Calculated properties

According to PBEsol, the (001) surface of NaRhF6 [Fm-3m] (8.3 Å film) has an electronic density of states near the Fermi level (within about 0.2 eV) of 0.970 states/eV per atom, a spin polarisation of the electronic states near the Fermi level of -99.99 % and a maximum atom-resolved spin moment of 1.016 Bohr magnetons. According to HSE06, a (10-10)-oriented Nb2CuZn3 surface [P6_3/mmc, hexagonal] (film thickness 4.3 Å) has an electronic density of states near the Fermi level (within about 0.2 eV) of 0.503 states/eV per atom. At the r2SCAN level, a (110)-oriented BaNiSb surface [P2_13, cubic] (film thickness 9.7 Å) shows an electronic density of states near the Fermi level (within about 0.2 eV) of 0.532 states/eV per atom. According to PBEsol, a (100)-oriented Nb2Au surface [P4/nmm, tetragonal] (film thickness 6.7 Å) has an electronic density of states near the Fermi level (within about 0.2 eV) of 1.128 states/eV per atom.